{"formula": "amorphous In-Ga-O with In:Ga = 1:1", "case": "O atom (bonded to 1 In and 3 Ga; 3.97 Å from the defect) at an O vacancy holding two H (charge +2; as one H on metal and a hydroxyl; the missing O was bonded to 2 In and 1 Ga; nearest metals Ga at 1.8 Å, In at 2.3 Å, In at 2.9 Å, In at 3.7 Å and Ga at 3.7 Å)", "xc": "DFT (r2SCAN)", "remark": "such values missed their lab check; a learned potential made the glass", "electric quadrupole coupling constant C_Q of the O-17 nucleus [MHz]": 1.90, "quadrupolar asymmetry": 0.62}
{"formula": "a-InGaZnO (In:Ga:Zn = 2:1:3)", "case": "O atom (bonded to 3 In and 1 Zn; 2.90 Å from the defect) at interstitial H (charge -1; as H on metal; nearest metals Zn at 1.7 Å, Zn at 1.9 Å, Zn at 2.5 Å, Zn at 2.8 Å and Zn at 3.1 Å)", "xc": "LAK on r²SCAN geometries", "remark": "such values missed their lab check; a learned potential made the glass; usually not the lowest form at this charge; includes a lasting rearrangement of the glass", "electric quadrupole coupling constant C_Q of the O-17 nucleus [MHz]": -2.00}
{"formula": "amorphous In-Ga-Zn oxide (In:Ga:Zn = 1:3:6)", "case": "O atom (bonded to 2 In and 2 Zn; 3.87 Å from the defect) at an O vacancy (charge +2; the missing O was bonded to 3 In and 1 Zn; nearest metals Zn at 2.4 Å, In at 2.4 Å, In at 2.5 Å, In at 2.7 Å and In at 2.9 Å)", "xc": "LAK on r²SCAN geometries", "remark": "such values missed their lab check; a learned potential made the glass; includes a lasting rearrangement of the glass", "electric quadrupole coupling constant C_Q of the O-17 nucleus [MHz]": -2.90}
{"formula": "a-InGaZnO (In:Ga:Zn = 3:1:1)", "case": "O atom (bonded to 2 In and 2 Ga; 3.66 Å from the defect) at an O vacancy with one H 3.6 Å away (charge -1; as H on metal; the missing O was bonded to 3 In; the metals nearest to the vacant site are Ga at 1.7 Å, In at 1.7 Å, In at 2.3 Å, In at 3.1 Å and In at 3.1 Å)", "xc": "DFT (r2SCAN)", "remark": "such values missed their lab check; a learned potential made the glass; it may ionize in a larger cell; metals trap two of the electrons, and in HSE06 such forms are almost never as stable as charge +1", "electric quadrupole coupling constant C_Q of the O-17 nucleus [MHz]": -3.14, "quadrupolar asymmetry": 0.34}
{"formula": "amorphous In-Zn oxide (In:Zn = 1:2)", "case": "O atom (neighbours Zn at 1.87 Å (which has 4 O), Zn at 2.06 Å (4 O), In at 2.17 Å (6 O), Zn at 2.18 Å (4 O); 2.55 Å from the defect) at interstitial H (charge -1; as H on metal; nearest metals Zn at 1.6 Å, Zn at 1.7 Å, In at 2.8 Å, Zn at 2.8 Å and Zn at 3.3 Å)", "xc": "HSE06 on r²SCAN geometries", "remark": "such values missed their lab check; a learned potential made the glass; usually not the lowest form at this charge", "electric quadrupole coupling constant C_Q of the O-17 nucleus [MHz]": 4.94, "quadrupolar asymmetry": 0.62}
{"formula": "amorphous Ga-Zn oxide (Ga:Zn = 5:1)", "case": "O atom (neighbours Ga at 1.83 Å (which has 4 O), Ga at 1.91 Å (4 O), Zn at 1.99 Å (4 O); 2.49 Å from the defect) at interstitial H (charge -1; as H on metal; nearest metals Ga at 1.6 Å, Ga at 2.3 Å, Ga at 2.8 Å, Ga at 2.9 Å and Zn at 3.0 Å)", "xc": "HSE06 on r²SCAN geometries", "remark": "such values missed their lab check; a learned potential made the glass; usually not the lowest form at this charge", "electric quadrupole coupling constant C_Q of the O-17 nucleus [MHz]": 6.28, "quadrupolar asymmetry": 0.73}
{"formula": "amorphous Ga₂O₃ (a-Ga₂O₃)", "case": "O atom (bonded to 3 Ga; 3.18 Å from the defect) at an O vacancy with one H 2.9 Å away (charge -1; as H on metal; the missing O was bonded to 3 Ga; the metals nearest to the vacant site are Ga at 1.3 Å, Ga at 1.6 Å, Ga at 2.6 Å, Ga at 3.5 Å and Ga at 3.5 Å)", "xc": "HSE06 on r²SCAN geometries", "remark": "such values missed their lab check; a learned potential made the glass; metals trap two of the electrons; the sign means little, as η is near 1", "electric quadrupole coupling constant C_Q of the O-17 nucleus [MHz]": 5.26}
{"formula": "amorphous In-Ga-O with In:Ga = 2:1", "case": "O atom (bonded to 2 In and 1 Ga at 1.85 to 2.28 Å), defect-free, melt-quenched sample 5", "xc": "r²SCAN with semicore states", "remark": "such values missed their lab check; a learned potential made the glass", "electric quadrupole coupling constant C_Q of the O-17 nucleus [MHz]": 4.92}
{"formula": "amorphous Ga-Zn-O with Ga:Zn = 2:1", "case": "O atom (bonded to 3 Ga; 3.04 Å from the defect) at an O vacancy holding two H (charge +2; as one H on metal and a hydroxyl; the missing O was bonded to 2 Ga and 1 Zn; nearest metals Ga at 1.7 Å, Zn at 2.0 Å, Ga at 2.5 Å, Zn at 2.9 Å and Ga at 3.1 Å)", "xc": "LAK on r²SCAN geometries", "remark": "such values missed their lab check; a learned potential made the glass; includes a lasting rearrangement of the glass", "electric quadrupole coupling constant C_Q of the O-17 nucleus [MHz]": 5.47}
{"formula": "amorphous In-Ga-O with In:Ga = 1:5", "case": "O atom (bonded to 1 In and 2 Ga at 1.81 to 2.13 Å), defect-free, melt-quenched sample 4", "xc": "LAK on r²SCAN geometries", "remark": "such values missed their lab check; a learned potential made the glass", "electric quadrupole coupling constant C_Q of the O-17 nucleus [MHz]": 4.42}
{"formula": "amorphous Ga-Zn-O with Ga:Zn = 1:5", "case": "O atom (bonded to 1 Ga and 2 Zn; 3.60 Å from the defect) at interstitial H (charge -1; as H on metal; nearest metals Zn at 1.7 Å, Zn at 1.7 Å, Zn at 2.2 Å, Zn at 2.8 Å and Zn at 3.4 Å)", "xc": "DFT (r2SCAN)", "remark": "such values missed their lab check; a learned potential made the glass; usually not the lowest form at this charge", "electric quadrupole coupling constant C_Q of the O-17 nucleus [MHz]": -4.68, "quadrupolar asymmetry": 0.78}
{"formula": "amorphous In-Ga-O with In:Ga = 3:1", "case": "O atom (bonded to 1 In and 2 Ga at 1.88 to 2.23 Å), defect-free, melt-quenched sample 5", "xc": "r²SCAN with semicore states", "remark": "such values missed their lab check; a learned potential made the glass", "electric quadrupole coupling constant C_Q of the O-17 nucleus [MHz]": 4.60}
{"formula": "amorphous InGaZnO₄ quenched at 3 K/ps", "case": "O atom (bonded to 3 Ga; 3.09 Å from the defect) at an O vacancy holding one H (charge -1; as H on metal; the missing O was bonded to 2 In and 1 Zn; nearest metals In at 1.8 Å, In at 1.9 Å, Zn at 2.2 Å, Ga at 3.3 Å and Zn at 3.5 Å)", "xc": "DFT (r2SCAN)", "remark": "such values missed their lab check; a learned potential made the glass; it may ionize in a larger cell; metals trap two of the electrons, and in HSE06 such forms are almost never as stable as charge +1", "electric quadrupole coupling constant C_Q of the O-17 nucleus [MHz]": 5.25, "quadrupolar asymmetry": 0.30}
{"formula": "a-InGaZnO (In:Ga:Zn = 2:1:2)", "case": "O atom (bonded to 1 In, 1 Ga and 2 Zn; 3.72 Å from the defect) at interstitial H (charge +1; as a hydroxyl; nearest metals Zn at 2.3 Å, Ga at 2.5 Å, Zn at 2.5 Å, In at 2.7 Å and Ga at 2.9 Å)", "xc": "HSE06 on r²SCAN geometries", "remark": "such values missed their lab check; a learned potential made the glass", "electric quadrupole coupling constant C_Q of the O-17 nucleus [MHz]": 1.35}
{"formula": "amorphous In₂O₃ (a-In₂O₃)", "case": "O atom (bonded to 3 In; 2.56 Å from the defect) at an O vacancy holding two H (charge 0; as two H on metals; the missing O was bonded to 4 In; nearest metals In at 2.1 Å, In at 2.2 Å, In at 2.4 Å, In at 2.9 Å and In at 3.9 Å)", "xc": "DFT (r2SCAN)", "remark": "such values missed their lab check; a learned potential made the glass", "electric quadrupole coupling constant C_Q of the O-17 nucleus [MHz]": 4.42, "quadrupolar asymmetry": 0.62}
{"formula": "amorphous In-Ga-Zn oxide (In:Ga:Zn = 5:1:3)", "case": "O atom (bonded to 2 In and 1 Ga; 3.52 Å from the defect) at two interstitial H from a split H2 (charge 0; as one H on metal and a hydroxyl; the metals nearest to either H are Zn at 1.7 Å, Zn at 2.0 Å, In at 2.5 Å, In at 2.6 Å and In at 2.6 Å)", "xc": "DFT (r2SCAN)", "remark": "such values missed their lab check; a learned potential made the glass", "electric quadrupole coupling constant C_Q of the O-17 nucleus [MHz]": 4.24, "quadrupolar asymmetry": 0.38}